DFT results

low-density non-crystalline InGaZnO4 (mass density 4.75 g/cm³), Ga atom (bonded to 4 O; 3.72 Å from the defect) at an O vacancy holding one H (charge -1; as H on metal; the missing O was bonded to 1 In, 1 Ga and 1 Zn; nearest metals In at 2.0 Å, Zn at 2.0 Å, Ga at 2.0 Å, Ga at 3.0 Å and Zn at 3.7 Å)
functional: r2SCAN
remark: such values missed their lab check; a learned potential made the glass; it may ionize in a larger cell; metals trap two of the electrons, and in HSE06 such forms are almost never as stable as charge +1
quadrupole coupling C_Q of ⁷¹Ga: -13.8 MHz
field-gradient asymmetry η: 0.35